{"formula": "BiScSb2Se2Te4", "case": "sheet", "xc": "DFT-PBEsol", "remark": "doubtful: it includes the strain energy of another functional's geometry", "enthalpy of mixing from the two-dimensional end members BiSb3Se2Te4 and BiSc3Se2Te4 of the same structure type [meV per atom]": -2.749}